Simulation summary

Q: What does transition-state theory on r²SCAN+rVV10 give for the reaction [C4H9S]* + Ru(tmm)(CO)3 → [C4H9S]Ru(tmm)(CO)2* + CO (Ru(tmm)(CO)3 = tricarbonyl(trimethylenemethane)ruthenium) at a full inhibitor layer of butanethiol (bound by BuSH + F* → C4H9S* + HF; 4.2 per nm²) on a-HfO₂ (F coverage: 6.7 nm⁻²) (1.19 nm² surface unit cell, gas-phase pressure of 10 Pa) (remark: not checked against measurements; an unconfirmed saddle; one patch of a glass that a learned potential made; the slab has a lower form; with estimated vibrations)?
A: The Arrhenius activation energy of the reaction from the adsorbed state at 250 °C is 2.30 eV, the log10 of the attempt frequency for reaction from the adsorbed state in s⁻¹ at 250 °C is 12.7, the log10 of the surface reaction rate constant relative to the adsorbed state, k in s⁻¹, T = 250 °C is -9.5, the log10 k_r (reverse reaction, k_r in s⁻¹) at 250 °C is 9.0 and the log10 of the reaction probability at 250 °C is -21.5.